Calculated properties

Lu11Sn10 (I4/mmm)
functional: r²SCAN
magnetic moment: 0.0 μB/atom